Calculated properties

## CuPd2La2 [#71]
HLE17 results
calculated band gap: 0.0 eV

## Sn2Pd3Mg2 [#160], silver atom occupying a palladium lattice site (Ag_Pd) (site 2 of 3), 1-in-12 replacement
MACE-MPA-0 (machine-learned potential) results
substitution energy: 1.2 eV

## TiZrSi4 [#2], (010) face, film thickness 10.0 Å
WC results
remark: doubtful: it includes the strain energy of another functional's geometry
surface energy: 1.9 J/m²

## Rb2Cd2OSe2 [C2/m], neutral Cd vacancy, 28-atom cell
PBEsol results
remark: doubtful: the moment doesn't fit the electron count, so bands are partly filled on this k-mesh
calculated widest gap near the Fermi level: 1.448 eV
calculated gap between filled and empty levels: 0.000 eV

## Ga2Te3Se2 [#12]
r2SCAN+D4 results
volume: 29 Å³ per atom

## Mo5Ti3 [#229]
r²SCAN results
density of states within about 0.4 eV of the Fermi level: 1.188 states/eV per atom

## SnGe2Si5 [P3m1]
r²SCAN results
density of states within about 0.4 eV of the Fermi level: 0.098 states/eV per atom

## V5Cr4 [I4/mmm], (110) surface, 18.4 Å film
r²SCAN results
density of states within about 0.2 eV of the Fermi level: 0.992 states/eV per atom

## In7MgSr2 [#115]
r²SCAN results
density of states within about 0.4 eV of the Fermi level: 0.274 states/eV per atom

## Ta3Ti3Ge4 [#5], neutral titanium vacancy (V_Ti) (site 1 of 2), 30-atom supercell
LDA results
density of states within about 0.4 eV of the Fermi level: 0.518 states/eV per atom

## Zr2Si [P31m], Ga substituting for Si (site 1 of 2), 1 in 9
HSE06 results
density of states within about 0.4 eV of the Fermi level: 0.558 states/eV per atom

## Rh2K2SeS3 [#8]
r²SCAN results
transverse speed of sound in a polycrystal: 2.862 km/s
elastic Debye temperature: 344.1 K

## ZnMgSe2 [#122], (110) face, film thickness 8.2 Å
HSE06 results
surface energy: 0.4 J/m²

## Ga3Al3AuLa [#99]
PET-OMAD-S (machine-learned potential) results
volume: 19 Å³ per atom

## Nb2SnPtS8 [#6], freestanding sheet, 2 layers thick
r²SCAN results
density of states within about 0.2 eV of the Fermi level: 0.332 states/eV per atom

## hexagonal zinc selenide
PBEsol+D3(BJ) results
calculated widest gap near the Fermi level: 1.096 eV
calculated gap between filled and empty levels: 1.096 eV
measured: band gap 2.8 eV (wurtzite, 300 K, direct)